DFT results

When sulfur-site phosphorus (PS) in HfSn3S2Se6 [#10] (1 in every 4 substituted) is calculated with r²SCAN+rVV10, the substitution energy E_sub is 2.20 eV. When Zn substituting for Cu in CuCNS [P63mc] (1 in 8) is calculated with HSE06 (remark: doubtful: it includes the strain energy of another functional's geometry), the substitution energy E_sub is 1.95 eV. When La substituting for Ti (15-fold site) in Ti5Sn3 [P63/mcm] (1 in 20) is calculated with SevenNet-0 (machine-learned potential), the substitution energy E_sub is 0.12 eV. We ran r2SCAN on scandium-site lutetium (LuSc) in ScCu2O4 [#15] (1 in every 4 substituted) (remark: doubtful: the cells may differ in a second way, such as a distortion that only some of them made, so their differences needn't come from the stated change) and found that its substitution energy E_sub is -0.55 eV. We ran LDA on oxygen-site selenium (SeO) in Zr3O [#182] (1 in every 6 substituted) (remark: doubtful: it includes the strain energy of another functional's geometry) and found that its substitution energy E_sub is 5.32 eV. We ran r²SCAN+rVV10 on nickel-site copper (CuNi) in HfNiP [#187] (1 in every 12 substituted) and found that its substitution energy E_sub is 0.97 eV. We ran PBEsol on germanium-site gallium (GaGe) in Cu2CdGeSe2Te2 [#5] (1 in every 4 substituted) and found that its substitution energy E_sub is -0.66 eV. We ran r2SCAN on zinc-site cadmium (CdZn) in SrZnGa [#194] (1 in every 8 substituted) and found that its substitution energy E_sub is -0.01 eV. When aluminum-site tin (SnAl) (next to 4 Rh and 4 Ru) in Ru3RhAl4 [#123] (1 in every 16 substituted) is calculated with AM05 (remark: doubtful: it includes the strain energy of another functional's geometry), the substitution energy E_sub is 1.45 eV. When aluminum-site molybdenum (MoAl) in H-phase Ti2AlN (1 in every 8 substituted) is calculated with r²SCAN+SOC, the substitution energy E_sub is 1.35 eV. We ran r²SCAN+D3(BJ)+SOC on gold-site indium (InAu) in L10 AuCu (1 in every 16 substituted) (remark: doubtful: it includes the strain energy of another functional's geometry) and found that its substitution energy E_sub is 0.04 eV. When arsenic-site selenium (SeAs) (site 1 of 2) in Al3PAs2 [#186] (1 in every 16 substituted) is calculated with LDA (remark: doubtful: it includes the strain energy of another functional's geometry), the substitution energy E_sub is 0.37 eV. When Ag substituting for Cu in BaMgCu2 [P63/mmc] (1 in 16) is calculated with HSE06, the substitution energy E_sub is -0.28 eV. We ran PBEsol on beryllium-site gold (AuBe) in B3 BeSe (1 in every 27 substituted) (remark: doubtful) and found that its substitution energy E_sub is 2.98 eV. We ran r2SCAN on chlorine-site tellurium (TeCl) (next to 1 Ag) in double perovskite Cs2AgAuCl6 [#139] (1 in every 24 substituted) (remark: doubtful) and found that its substitution energy E_sub is 2.87 eV. We ran PBEsol on gallium-site aluminum (AlGa) in La3Ga [#194] (1 in every 6 substituted) and found that its substitution energy E_sub is 0.35 eV. We ran rVV10 on tellurium-site chlorine (ClTe) in Sb2Se2Te [#160] (1 in every 7 substituted) and found that its substitution energy E_sub is -0.56 eV. When zinc-site gallium (GaZn) in SrZn2O3 [#71] (1 in every 18 substituted) is calculated with HSE06 (remark: doubtful: it includes the strain energy of another functional's geometry), the substitution energy E_sub is 0.59 eV. When rubidium-site barium (BaRb) in Rb2NaMgF6 [#139] (1 in every 6 substituted) is calculated with r²SCAN+D4 (remark: doubtful: it includes the strain energy of another functional's geometry), the substitution energy E_sub is -7.16 eV. We ran r2SCAN on tellurium-site selenium (SeTe) (site 2 of 2) in Sn2AsTe [#164] (1 in every 9 substituted) and found that its substitution energy E_sub is -0.29 eV. When arsenic-site germanium (GeAs) in ordered ScAs0.25Sb0.75 [#65] (1 in every 4 substituted) is calculated with SOGGA (remark: doubtful: it includes the strain energy of another functional's geometry), the substitution energy E_sub is 1.37 eV. We ran SG4 on bismuth-site tin (SnBi) (site 1 of 3) in La6SbBi5 [#12] (1 in every 15 substituted) (remark: doubtful: it includes the strain energy of another functional's geometry) and found that its substitution energy E_sub is 0.97 eV. When Pb substituting for Bi in K2ScBiTe4 [P2/m] (1 in 4) is calculated with mBEEF (remark: doubtful: it includes the strain energy of another functional's geometry), the substitution energy E_sub is 0.39 eV. We ran LDA on Si substituting for As (next to 3 Ir and 6 Zr) in ZrIrAs [P31m] (1 in 9) (remark: doubtful: it includes the strain energy of another functional's geometry) and found that its substitution energy E_sub is -0.73 eV.